Simulation summary

| formula | system | functional | remark | Bader charge of the reacting Ti atom at the transition state [e] | Bader charge of the reacting Ru atom at the transition state [e] | Bader charge of the reacting O atom at the transition state [e] |
|---|---|---|---|---|---|---|
| clean TiN(100) surface | reaction RuO4 → RuO3* + O* at a full inhibitor layer of CF3COOH (bound by CF3COOH → C2O2F3* + ½ H2; 5.6 per nm²), 1.78 nm² supercell | r2SCAN+rVV10 | other bonds change too; the inhibitors move aside, over an unknown barrier | 2.06 | 1.91 | -0.91 |